With r2SCAN+D4, we obtain for BiSI (Pmmn) a minimum VB1–VB2 splitting over states near the VBM of 0.00 eV, a lowest hole effective mass in any crystal direction of 0.22 m₀, a highest hole effective mass in any crystal direction of 3.89 m₀, a separation ΔE between the top valence band and the next lower band at the hole band edge of 0.35 eV and an average in-plane m_e* of 0.16 m₀.